Calculated properties

Calculations on P_Hf in monoclinic HfO2 in No. 14 (charge -1, P relaxed off the site, no free-carrier scattering, averaged over directions) with HSE06 (partly with r2SCAN force constants) + T-matrix and Boltzmann transport (remark: the same calculation in r2SCAN missed its lab check on dopants that give free carriers; the defect's scattering is probably a little low; the host's anharmonic force constants fit less well than usual) yield a phononic thermal conductivity at 300 K with 1 × 10¹⁷ defects per cubic centimeter of 13.1 W m⁻¹ K⁻¹, a phononic thermal conductivity at 300 K with 1 × 10¹⁸ defects per cubic centimeter of 13.0 W m⁻¹ K⁻¹, a κ_L at 300 K with 1 × 10¹⁹ defects/cm³ of 12.8 W m⁻¹ K⁻¹, a lattice thermal conductivity κ_L (300 K, 1e20 defects/cm³) of 10.9 W m⁻¹ K⁻¹ and a κ_L at 300 K with 1 × 10²¹ defects/cm³ of 6.11 W m⁻¹ K⁻¹. With PBEsol ΔSCF on r2SCAN+rVV10 geometries, we obtain for a C atom (bonded to H, O and C, and to 2 Mo of the surface) of intact adsorbed MeCHO on uncovered (110) face of molybdenum (coverage 0.89 per nm²) an E_B(C 1s) (E_F = 0, calibrated to one experimental line) of 285.63 eV. With PBE0-D3(BJ)//ωB97X-D3(BJ), we obtain for dissociative electron ionisation of an isolated AlF2(NH2) molecule giving neutral AlF(NH2), F⁺ and 2 outgoing electrons (remark: not checked against measurements) a thermochemical threshold at 0 K of 23.94 eV. With LDA, we obtain for an anatase TiO2 supercell of 8 formula units with 2 Ti replaced by Ca and 2 O vacancies (lowest arrangement found, stress-free, space group P-1, the ideal anatase cell's axes a ≤ b) (remark: not checked against measurements; the anatase cell is probably only metastable; the anatase cell is partly reconstructed) a lattice constant a of 3.588 Å, a b lattice parameter of 3.956 Å, a c-axis lattice constant of 10.471 Å, a volume per formula unit of 37.11 Å³ and a maximum deviation of the cell angles from 90° of 2.1 degrees. Calculations on the reaction WOF4(g) + 5 SiH3Cl(g) → WSi2(s) + 2 SiF2(g) + SiO(g) + 5 H2(g) + 5 HCl(g) with ωB97M(2) with measured sublimation enthalpies and rev-vdW-DF2's formation energy of the solid (remark: the same calculation in ωB97M-V missed its lab check) yield a reaction enthalpy at 298 K of 3.26 eV. With r2SCAN+rVV10, we obtain for a short-circuited RhAl/BaTiO3/RhAl (001) heterostructure with Rh-terminated RhAl and with BaTiO3 in the tetragonal P4mm phase (17 cation planes thick, ending in TiO2, CsCl-type RhAl strained to fit the film, abrupt single-domain model, at the interface that the polarization points away from) (remark: not checked against measurements; the electrode is strained by up to 5.7%) a film–electrode spacing, measured from the outermost cations to the first electrode plane of 2.17 Å, a buckling of the first electrode layer of 0.00 Å, a net charge of the nearer electrode half by Bader partitioning, normalised to interface area of 0.98 e/nm², a mean Bader charge q_Bader of the film's outermost O of -1.19 e and a maximum O–cation rumpling at the film's termination (positive for O outward) of 0.08 Å. Calculations on Hf on In's site next to a vacancy of In in InGaZnO4 in P2/m (Ga and Zn ordered in rows, charge -1, spin 1/2, on the In site with 6 O at a mean 2.19 Å and the In site with 6 O at a mean 2.19 Å, about C1 symmetry, nucleus: In with 6 O at 2.13 to 2.21 Å, 5.06 Å from the atom with the most spin) with DD-PBE0 on HSE06 geometries (remark: the isotropic part lacks core polarization) yield an indium-115 isotropic HFC constant of -5.89 MHz and an anisotropic ¹¹⁵In hyperfine interaction constant b (A∥ = a + 2b) of 0.27 MHz. With HSE06, we obtain for C_As in AlAs (charge -1) a d_C–Al (4 nearest Al) of 2.03 Å and a C–Al stretching force constant for the 4 nearest Al neighbors of 6.6 eV/Å². With ωB97M-V/SMD//B3LYP-D4, we obtain for H3O⁺-assisted Si–O bond cleavage by HF in the low-k organosilicate cluster model Si(CH3)3-OH in aqueous solution (3 further explicit waters, etchant at 1 mol/L, its parts already together, direct path with no adduct) (remark: this method missed its lab check) a Gibbs energy change ΔG for forming the prereaction complex from the separated reactants at 25 °C of 20.8 kJ mol⁻¹, a Gibbs free energy of the transition state (Si–F formation, Si–O cleavage, 3 H transfers) relative to the separated reactants at 25 °C of 53.4 kJ mol⁻¹ and a ΔG_PC relative to isolated reactants (T = 25 °C) of -11.5 kJ mol⁻¹. With r²SCAN, we obtain for an additional Cu atom in organosilicate glass (SiCOH) containing one CH3 group for every three Si (Fermi level at mid-gap) (remark: not checked against measurements; the glass is a bond-switching model) a most stable charge state of 1 e. Calculations on gaseous BF3 (name: boron trifluoride) with CCSD(T)//ωB97X-D3(BJ) (remark: not checked against measurements; the ion is at best metastable) yield an adiabatic electron affinity (EA_a) of -0.64 eV and a vertical detachment energy of the anion of 0.91 eV. With transition-state theory on optB88-vdW//r2SCAN+rVV10, we obtain for the reaction HfCl4 → HfCl3* + Cl* at a full inhibitor layer of 1-octanethiol (bound by OctSH → C8H17S* + ½ H2; 6.1 per nm²) on clean (111) facet of Cu (1.48 nm² cell, gas at 10 Pa) (remark: not checked against measurements; from a constrained structure, not a true saddle; the final products' energy is unknown; the inhibitors move aside, over an unknown barrier; with estimated vibrations) a log10(net TOF / s⁻¹) at 150 °C, without competing reactions of -39.9, a log10(net TOF / s⁻¹) at 250 °C, without competing reactions of -32.3 and a log10(net TOF / s⁻¹) at 350 °C, without competing reactions of -27.1. With RPBE-D3//r2SCAN+rVV10, we obtain for hexafluoroacetylacetone (enol) adsorbed on bare Ge(100), with buckled dimers (p(2×2)) (coverage 0.78 per nm², intact) (remark: the same calculation in r2SCAN+rVV10 missed its lab check) a binding energy to the surface (negative if bound) of -1.05 eV. Calculations on electron-impact ion-pair formation from gas-phase GeHFCl giving GeHF⁺ and Cl⁻ with ωB97M-V//ωB97X-D3(BJ) (remark: not checked against measurements) yield a thermochemical threshold at 0 K of 8.66 eV. With r2SCAN-D4//ωB97X-D3(BJ), we obtain for gaseous Nb(NH2)3 (name: triamidoniobium) (remark: not checked against measurements; a ground state's spin is unsure) an adiabatic electron affinity (EA_a) of 0.13 eV and a vertical detachment energy of the anion of 0.80 eV. With rev-vdW-DF2, we obtain for the fragmentation of adsorbed CHCHCHCCH into CHCHCH and CHC adspecies on Si-terminated NiSi2(111) (remark: this method missed its lab check) an E_TS − E_IS, with the adsorbed reactant as initial state of 1.30 eV. With rev-vdW-DF2//r2SCAN+rVV10, we obtain for EtNH2 adsorbed on bare anatase TiO2(101) (coverage 0.86 per nm², intact) a binding energy to the surface (negative if bound) of -1.36 eV. With r²SCAN, we obtain for GaAs in No. 216 (under a constant hydrostatic tension of 2 GPa, in tension along [111], other stresses relaxed, stress and strain counted from the hydrostatic state) a volumetric strain at a tensile strain of 1% of 0.7 %, a volumetric strain at a tensile strain of 2.5% of 1.8 %, a volumetric strain at a tensile strain of 5% of 3.7 %, a volumetric strain at a tensile strain of 7.5% of 5.8 %, a volumetric strain at a tensile strain of 10% of 8.0 % and a volumetric strain at a tensile strain of 12.5% of 10.3 %. Calculations on dissociative electron ionisation of an isolated SbH2 molecule giving neutral SbH, H⁺ and 2 outgoing electrons with ωB97M-V//ωB97X-D3(BJ) (remark: not checked against measurements) yield a thermochemical threshold at 0 K of 16.08 eV. Calculations on bilayer GaS (parallel, AbbA BccB → AbbA CaaC sliding) (sites lettered from the bottom, anions in capitals) with r2SCAN+rVV10 yield a lattice constant a (taken from the isolated layer and kept fixed) of 3.576 Å. Calculations on the reaction Mo(NMe2)3* + H2 → MoH(NMe2)2* + HNMe2 on a-Al2O3 (7.2 OH/nm²) after the reaction O-H* + Mo(NMe2)4 → O-Mo(NMe2)3* + HNMe2 (1.11 nm² cell, gas at 10 Pa) with transition-state theory on ωB97M-V//r2SCAN+rVV10 (remark: not checked against measurements; a spin crossing wasn't calculated; a structure isn't fully relaxed; its electronic state is in doubt; one patch of a glass that a learned potential made; the path was followed in a higher electronic state; the precursor's own reaction is doubtful; the slab has a lower form) yield a log10(net TOF / s⁻¹) at 150 °C, without competing reactions of -8.0, a log10(net TOF / s⁻¹) at 250 °C, without competing reactions of -6.0, a log10(net TOF / s⁻¹) at 350 °C, without competing reactions of -4.6 and a log10(net TOF / s⁻¹) at 450 °C, without competing reactions of -3.5. With HSE06-D3(BJ)//r2SCAN+rVV10 with a ωB97M-V cluster correction, we obtain for the reaction PH2C(CH3)3(g) → PHC(CH3)3* + H* (dissociative adsorption) at the two atoms of one dimer (bare Si and bare Si) on otherwise H-saturated Si(001)(2×1) (2.36 nm² cell) (remark: not checked against measurements) an adsorption energy before reaction (negative if bound) of -1.66 eV and an E_rxn (product vs. separated reactants) of -2.70 eV. With r2SCAN ΔSCF on r2SCAN+rVV10 geometries, we obtain for a P atom (bonded to 3 H, and to Si of the surface) of intact adsorbed PH3 on bare β-Si3N4 (0001) surface (coverage 0.67 per nm²) (remark: not checked against measurements; the surface is metastable, as it has a lower form; at best metastable, as a reacted form is lower) a ΔBE(P 2p3/2) vs. gas-phase PH3 (reference P bonded to 3 H) of 0.54 eV, a P 2p3/2 BE shift, initial-state part (reference: P bonded to 3 H in gas-phase PH3) of 2.47 eV and a final-state relaxation contribution to the P 2p3/2 chemical shift from phosphorus bonded to 3 hydrogen atoms in the free PH3 molecule of -1.93 eV. Calculations on the V_Si–N complex in TiSi in No. 62 (N next to 5 Ti) with r2SCAN+rVV10 on rescaled r2SCAN geometries (remark: not checked against measurements) yield a binding energy of interstitial nitrogen to the vacancy excluding ZPE (positive for attraction) of 2.71 eV and a N–vacancy binding energy (relative to interstitial N, positive for attraction, with r2SCAN ZPE correction) of 2.71 eV.